* Ga2Al5As2Sb5 in R3m: MACE-MPA-0 (machine-learned potential) ΔEf -0.22 eV per atom
* NaLuTe2 in R-3m, No. 166: MS0 ΔEf -1.33 eV per atom
* KAsTe2 in R3m, No. 160: LDA ΔEf -0.42 eV per atom
* Pd2AuGaSn in P3m1, No. 156: PBEsol ΔEf -0.35 eV per atom
* FeCo3Pd2 in P2/m, No. 10: r2SCAN ΔEf -0.01 eV per atom
* MgCrO4 in P21/c, No. 14: r2SCAN+rVV10 ΔEf -2.16 eV per atom; vs experimental value: MgCrO4 (phase not stated): formation enthalpy -321.1 kcal/mol (298 K)
* Au2AgZn4 in R-3m, No. 166: HSE06 (remark: doubtful: it includes the strain energy of another functional's geometry) ΔEf -0.18 eV per atom
* Mg2Ta2Ti in I4/mmm, No. 139: MACE-MPA-0 (machine-learned potential) ΔEf 0.16 eV per atom